Computed values

cubic HfNbAl$_4$ [F$\bar{4}$3m] / WC / V/N 16.3 A^3/atom